Calculated properties

formula & case & theory & result \\
\hline
solid Al(C19H36N3)Cl2 (C19H36N3 has SMILES CC(C)N(C(=NC1CCCCC1)[N-]C1CCCCC1)C(C)C) & molecular crystal, space group C2/c, 2 formula units per primitive cell & rev-vdW-DF2 & mean Al-Cl bond length 2.148 Å; mean Al-N bond length 1.882 Å; shortest intermolecular C-H contact 2.74 Å; shortest intermolecular Cl-H contact 2.84 Å; shortest intermolecular H-H contact 2.28 Å \\
solid Al2(C6H11O)2Cl4 (C6H11O has SMILES [O-]C1CCCCC1) & molecular crystal, space group P-1, 1 formula unit per primitive cell & rev-vdW-DF2 & mean Al-Cl bond length 2.116 Å; mean Al-O bond length 1.825 Å; shortest intermolecular H-H contact 2.23 Å; shortest intermolecular Cl-H contact 2.86 Å; shortest intermolecular C-H contact 2.99 Å; shortest intermolecular Al-C contact 4.04 Å \\